Calculated properties

Ir(111) with a quarter monolayer of O adsorbed at fcc hollows in a (2×2) pattern, C atom (bonded to 3 H and N; one of 6 alike) of intact adsorbed SiH(NMe2)3, adsorbate coverage of 0.98 per nm² by r2SCAN+rVV10 (remark: at best metastable, as a reacted form is lower) -> minimum C–H bond length 1.09 angstrom, largest bond length d(C–H) 1.10 angstrom, C-N bond distance 1.45 angstrom, vertical position with respect to the top non-H surface atom prior to adsorption 2.2 angstrom
low-cristobalite SiO2 (101) facet terminated by single silanols at 4.9/nm², C atom (in C12H29HfN3; bonded to 2 H, N and C; one of 5 alike) of the adsorbed product of the step O-Hf(NEt2)3* + H → O-Hf(NEt2)2(NEtCHMe)* + H2 (earlier: Hf(NEt2)4 binds at O-H and loses NEt2 as HNEt2), adsorbate coverage of 0.61 per nm² by r2SCAN+rVV10 (remark: the product may have lower forms) -> minimum C–H bond length 1.09 angstrom, largest bond length d(C–H) 1.10 angstrom, C-N bond distance 1.46 angstrom, r(C-C) 1.53 angstrom, vertical position with respect to the top non-H surface atom prior to adsorption 3.8 angstrom
OH/H-terminated Si(100)-(2×1) (one of each per dimer, all OH on the same side of the dimer row), C atom (in C12H33HfN4; bonded to 2 H, N and C; C-N 1.45 Å, C-C 1.53 Å; one of 3 alike) of reacted Hf(NEtMe)4 (turned into C12H33HfN4 (with H from the slab, on O)), adsorbate coverage of 0.42 per nm² by r2SCAN+rVV10 (remark: other products may be lower) -> minimum C–H bond length 1.09 angstrom, largest bond length d(C–H) 1.11 angstrom, vertical position with respect to the top non-H surface atom prior to adsorption 4.9 angstrom
pristine Ru(0001), C atom (bonded to 3 H and C; one of 3 alike) of intact adsorbed tBuNH2, adsorbate coverage of 0.99 per nm² by r2SCAN+rVV10 -> minimum C–H bond length 1.09 angstrom, largest bond length d(C–H) 1.10 angstrom, r(C-C) 1.52 angstrom, vertical position with respect to the top non-H surface atom prior to adsorption 3.2 angstrom